Within HSE06+D3(BJ), rhombohedral Ag2IrI6 (R-3) is found to have a mean density of states in a window of roughly ±0.2 eV centred on E_F of 0.788 states/eV per atom.